1. BaSrCeSnO6 in Pmmm: HSEsol (remark: doubtful: it includes the strain energy of another functional's geometry) formation energy referenced to the P4/mmm phases of Ba₂CeSnO₆ and Sr₂CeSnO₆ 0.867 meV atom⁻¹
2. MgYTl in P-62m, (10-10) surface, 13.1 Å film: DFT (PBE) mean nearest-neighbor separation 3.026 Å, z_max − z_min of the slab's atomic positions 11.74 Å, shortest interatomic distance d_min 2.922 Å
3. (001)-oriented PdTh surface in Pnma, No. 62, film 5.8 angstroms in thickness: DFT (PBEsol) density of electronic states g(E) within roughly 0.2 eV on either side of the Fermi level 1.398 states/eV per atom
4. iron monoaluminide, (110)-oriented film, ca. 8 Å thick: DFT (PBE) total magnetic moment per atom 0.68 Bohr magnetons per atom
5. WSi₃C₄ in P-43m, No. 215: PET-OMat-S (machine-learned potential) bulk modulus K 200 GPa
6. BiSb5Se3Te6 in Cm, sheet, 2 layers: rVV10 electron affinity χ 4.75 eV
7. diamond cubic Si in Fd-3m, (001) surface, 9.6 Å film, hydrogen-capped: DFT (PBE) electron affinity χ 3.79 eV
8. InScLa₂O₆ in P2₁/c, No. 14: DFT-LDA (remark: doubtful: it includes the strain energy of another functional's geometry) formation energy referenced to the Pnma phases of LaInO₃ and LaScO₃ -1.235 meV atom⁻¹